Ag at the (20-21)[1-210] symmetric tilt grain boundary in hcp Ru, 1.39 solute atoms per nm²
functional: RPBE
remark: the same calculation in r2SCAN missed its lab check
lowest segregation energy E_seg,min with respect to the most stable solute site in bulk Ru (negative if bound): -0.96 eV

Ta diffusion along the coincidence interface of Ru(0001) with Si-terminated 3C-SiC(111), commensurate 4:3 interface supercell, rotated 30°, SiC strained 1.4%/1.4%
functional: PBEsol
remark: the same calculation in r2SCAN missed its lab check; an idealized interface
solute segregation energy from the preferred site in bulk ruthenium (negative for binding): -0.95 eV